Computed values

Crystal  Space group  System  Theory  Remark  Result
oxidation of the silicon model compound Si(SiH3)F2–H at the Si–H bond with HO2⁻ in water  -  3 further explicit waters, etchant at 1 mol/L, multistep oxidation  r2SCAN-D4/SMD//B3LYP-D4  this method missed its lab check; no saddle was found, so a constrained structure stands in for it  Gibbs energy of the first transition state relative to the separated reactants (Si-O forms, 25 °C) 16.7 kJ/mol
amorphous InGaZnO4 (a-InGaZnO4)  -  In atom (neighbours O at 2.03, 2.10, 2.15, 2.40 and 2.53 Å; H at 1.92 Å; nearest metal Zn at 3.00 Å; 1.92 Å from the defect) at interstitial H (charge -1; as H on metal; nearest metals In at 1.9 Å, In at 2.0 Å, Zn at 3.3 Å, Zn at 3.3 Å and Ga at 3.3 Å)  r2SCAN meta-GGA  not checked against measurements; a learned potential made the glass; usually not the lowest form at this charge; without the cell's charged background, about 0.2 eV higher per unit of positive charge; with the core hole its sign may differ  initial-state In 1s binding-energy shift (relative to its element's mean in the defect-free film) -0.14 eV; initial-state In 1s binding-energy shift (relative to the same atom without the defect) -0.13 eV
rutile TiO2  -  vacant O site (Va_O), charge +1, spin 1/2, about Cs symmetry, nucleus: Ti with 6 O at 1.91 to 1.99 Å, 3.51 Å from the atom with the most spin  PBEsol on HSE06 geometries  the defect's images may have set the spin's place; its structure isn't quite that of the measured centre  net spin on the atom (in its Voronoi cell) 0.031 electrons
Si–Ge bond oxidation by H2O2 in aqueous solution for the Si(OSiH3)2(GeH3)-GeH3 cluster model of SiGe beneath its native oxide  -  3 further explicit waters, etchant at 1 mol/L, multistep oxidation  r2SCAN-D4/SMD//B3LYP-D4  this method missed its lab check; ωB97M-V's barriers for Ge and SiGe are far above those from measured etch rates  Gibbs energy barrier at 25 °C (largest rise from the reactants or any minimum reached first) 59.6 kJ/mol; log10 of the Eyring rate per bond in s⁻¹ (25 °C, 1 mol/L of etchant) 2.4
the gas-phase ion-pair formation e⁻ + RuH2F2 → RuH2F⁺ (rearranged) + F⁻ + e⁻  -  -  CCSD(T)//ωB97X-D3(BJ)  not checked against measurements  thermochemical threshold energy at 0 K 9.81 eV
gaseous Ni(vtms)(CO)2  -  name: dicarbonyl(vinyltrimethylsilane)nickel  binary-encounter-Bethe (BEB) theory on Hartree-Fock orbitals with an ωB97M-V threshold  not checked against measurements; its ionization threshold is unsure; Hartree-Fock's electronic state may differ from DFT's  electron-impact ionization rate coefficient (Maxwellian electrons, kT = 2 eV) 4.6e-16 m³/s; electron-impact ionization rate coefficient (Maxwellian electrons, kT = 3 eV) 3.6e-15 m³/s; electron-impact ionization rate coefficient (Maxwellian electrons, kT = 5 eV) 2.4e-14 m³/s; electron-impact ionization rate coefficient (Maxwellian electrons, kT = 10 eV) 1.4e-13 m³/s
amorphous multicomponent oxide with In, Ga and Zn cations in a mole ratio of 1:3:2  -  Zn atom (neighbours O at 1.93, 1.99, 1.99, 2.12 and 2.45 Å; nearest metal Zn at 2.86 Å; 5.49 Å from the defect) at an O vacancy holding one H (charge 0; as H on metal; the missing O was bonded to 1 In and 3 Ga; nearest metals Ga at 1.7 Å, In at 2.2 Å, Ga at 2.3 Å, Ga at 2.4 Å and Ga at 3.0 Å)  LAK on r2SCAN geometries  a learned potential made the glass; this form is never the stable one in HSE06  net s spin on the atom (in its PAW sphere) 0.002 electrons; net p spin on the atom (in its PAW sphere) 0.002 electrons; net d spin on the atom (in its PAW sphere) 0.002 electrons
MgO (magnesium oxide)  -  Pb substitutional on Mg (Pb_Mg)  DD-RSH-CAM  -  distance from the Pb atom to its nearest neighbour, O (charge +2) 2.11 Å; displacement of the Pb atom from the lattice site (charge +2) 0.00 Å; distance from the Pb atom to its nearest neighbour, O (charge +1) 2.23 Å; displacement of the Pb atom from the lattice site (charge +1) 0.00 Å; distance from the Pb atom to its nearest neighbour, O (charge 0) 2.33 Å; displacement of the Pb atom from the lattice site (charge 0) 0.00 Å
interstitial Mg in a-SiN:H with 20 at.% H  -  mean over cells' lowest sites  r2SCAN+rVV10 on r2SCAN geometries  not checked against measurements; the glass is a bond-switching model; the guest binds to a flaw of the glass in some cells; a charge between them is left out, as it didn't stay on the guest  transition level above valence band (+2/0) 1.54 eV
diamond (C)  -  Nb substitutional (Nb_C), charge -1, 2 unpaired electrons  DFT (PBEsol)  from a small supercell, whose images affect the defect strongly  on-site force constant of Nb (in any direction) 37.9 eV/Å²
bare Cu(111) as against amorphous SiO2 with 4.1 × 10¹⁴ OH/cm²  -  initial uptake of (cyclopentadienyl)tris(dimethylamido)hafnium after the inhibitor 2,2,6,6-tetramethyl-3,5-heptanedione (enol) (100 Pa; a layer with a one-molecule gap in each cell wherever it stays), precursor at 10 Pa  transition-state theory on rev-vdW-DF2//r2SCAN+rVV10 (no better than guessing on published processes)  this method missed its lab check on sticking probabilities; first steps on ideal surfaces, not a film's selectivity; one patch of a glass that a learned potential made; the slab has a lower form; this approach missed its lab check on selectivity; uptake on Cu(111) may be too high; uptake on SiO2 is rough  log10 of the uptake rate on Cu(111) over that on SiO2 (150 °C) -1.6; log10 of the uptake rate on Cu(111) over that on SiO2 (250 °C) -2.5; log10 of the uptake rate on Cu(111) over that on SiO2 (350 °C) -3.1
Cu-Al compound CuAl2  I4/mcm, no. 140  Mg substitutional on Cu (Mg_Cu)  r2SCAN meta-GGA  -  relaxation volume (192-site supercell) 13.1 Å³; distance from the defect atom to the nearest Cu atom 2.41 Å; Bader charge of the Mg defect atom 1.51 e
H at the (10-12)[1-210] symmetric tilt grain boundary in hcp Ru  -  one solute atom per 0.69 nm²  r2SCAN meta-GGA  not checked against measurements  free-surface segregation energy from an interstitial site in bulk Ru (negative if bound) (solute left where the cleavage finds it) -0.82 eV
Au_3 cluster on the clean m-HfO2(-111) surface  -  unreacted with the surface  r2SCAN+rVV10  this method missed its lab check  energy of the heaped or upright form less the flat-lying form 0.12 eV
gaseous InMe2(O2CH)  -  name: (formato)dimethylindium  binary-encounter-Bethe (BEB) theory on Hartree-Fock orbitals with an ωB97M-V threshold  not checked against measurements  total electron-impact ionization cross section at 70 eV 13.7 Å²; total electron-impact ionization cross section at 100 eV 13.8 Å²; total electron-impact ionization cross section at 200 eV 11.5 Å²; total electron-impact ionization cross section at 500 eV 7.13 Å²; total electron-impact ionization cross section at 1000 eV 4.43 Å²
otherwise H-covered Si(110)  -  reaction SiH3CH3(g) → SiH3* + CH3* (dissociative adsorption) at two top atoms that surface each other across a trough (bare Si and bare Si), 1.25 nm² cell  transition-state theory on RPBE//r2SCAN+rVV10  r2SCAN+rVV10 missed its lab check on barriers  log10 of the rate of crossing the barrier in s⁻¹ (from the gas at 1 Torr, per free site, 400 °C) -5.9; log10 of the rate of crossing the barrier in s⁻¹ (from the gas at 1 Torr, per free site, 600 °C) -4.1; log10 of the rate of crossing the barrier in s⁻¹ (from the gas at 1 Torr, per free site, 800 °C) -2.9; log10 of the rate of crossing the barrier in s⁻¹ (from the gas at 1 Torr, per free site, 1000 °C) -2.1
Al/Sc-terminated Al3Sc(111) with one Al atom 4.9 Å below the surface replaced by Ta  -  -  rev-vdW-DF2  this method missed its lab check on pure metals  substitution energy (Ta taken from solid Ta, Al returned to solid Al) 1.40 eV
GaN (gallium nitride)  -  N-Al pair (N_i–Al_Ga), charge +2, spin 1/2, about C1 symmetry, nucleus: Ga with 4 N at 1.88 to 2.12 Å, 2.62 Å from the atom with the most spin  r2SCAN on HSE06 geometries  the isotropic part lacks core polarization; in a test radical the isotropic part was over 25% off the all-electron value  isotropic ⁶⁹Ga hyperfine coupling a 52.9 MHz; axial ⁶⁹Ga hyperfine coupling b (A∥ = a + 2b) 13.0 MHz
interstitial C defect in the near-interface region of a SiO2/4H-SiC(1-100) stack  -  5.7 Å into the amorphous SiO2 from interface 1, bonded to 1 O + 1 Si at charge +2, bonded to 1 O + 2 Si at charge -2  HISS  one site in one model; a metastable level in HSE06; includes a wider rearrangement of the stack; the same calculation in HSE06 missed its lab check  transition level above valence band of 4H-SiC (+2/+1) 0.56 eV; transition level above valence band of 4H-SiC (+1/0) 0.77 eV
SiOCH, modeled as methylated amorphous SiO2 with 2.8 Si-CH3 and 1.4 OH per nm²  -  reaction BuCHCH2 → C6H12(CH3)* (in which the surface's Si-C bond parts, with what it took from the surface in brackets; BuCHCH2 = 1-hexene), 1.45 nm² cell  ωB97M-V//r2SCAN+rVV10  not checked against measurements; one patch of a glass that a learned potential made; the slab may have a lower form  reaction energy (from the separated reactants to the adsorbed products) -1.20 eV
the reactant complex of the gas-phase reaction MoOCl4 + Si(OH)(OSiH3)3 → MoO(OSi(OSiH3)3)Cl3 + HCl  -  singlet; second reactant: a molecular model of a lone silanol; surface modeled: silica  ωB97X-D3(BJ)  -  Mo-Cl distance (bond that the reaction breaks) 2.30 Å; Mo-Cl Mayer bond order (bond that the reaction breaks) 1.05; H-O distance (bond that the reaction breaks) 0.97 Å; H-O Mayer bond order (bond that the reaction breaks) 0.89; Mo-O distance (bond that the reaction forms) 2.40 Å; Mo-O Mayer bond order (bond that the reaction forms) 0.21
N dangling bond (backed by three Ga) with Se in place of the N near the interface of Al2O3 on GaN(0001)  -  1.3 Å into the GaN from interface 2, the N face, (000-1), of GaN against Al2O3  HSE06 hybrid DFT  one site in one model  net spin moment (charge state 0) 0.00 μB; length of the Se atom's shortest bond, to Ga (charge state 0) 2.351 Å; intrinsic atomic orbital (IAO) charge of the Se atom (charge state 0) -0.05 e
gaseous Mo(C4H6)  -  name: (butadiene)molybdenum  ωB97M-V//ωB97X-D3(BJ)  the singlet is spin-contaminated, so the true gap is probably about twice this; a ground state's spin is unsure  electronic energy of the singlet relative to the triplet 0.26 eV
gas-phase complex formed between TiBr4 and CH3CH(CH3)OH before protolysis releases HBr and leaves Ti(CH3CH(CH3)O)Br3  -  singlet  PBE0-D3(BJ)//ωB97X-D3(BJ)  not checked against measurements  enthalpy at 298 K relative to the separated reactants -51.1 kJ/mol